r2SCAN run on Ba3AgTe2O9 [P-3m1] finished: EFG tensor eigenvalue Vzz for Ag = -3.00 ×10²¹ V/m², Ag quadrupolar asymmetry parameter ηQ = 0.00, EFG tensor eigenvalue Vzz for Te = -3.06 ×10²¹ V/m², Te quadrupolar asymmetry parameter ηQ = 0.00
r2SCAN run on RbAuO [I4/mmm] finished: electron effective mass = 0.46 m_e
r2SCAN run on Ca2Pd3Au3 [Pmmm] finished: average Bader volume of Ca = 11.4 Å^3, average Bader volume of Pd = 18.8 Å^3, average Bader volume of Au = 21.4 Å^3
r2SCAN run on Sc2Ni4P3 [P-62m] (remark: metallic, and in good metals electrons carry most of the heat) finished: bulk/shear modulus ratio = 1.94, longitudinal wave speed cL = 7.00 km/s, transverse acoustic velocity = 3.87 km/s, mean sound velocity vm = 4.31 km/s, T_Debye = 547 K, minimum phonon thermal conductivity = 1.5 W/(m·K)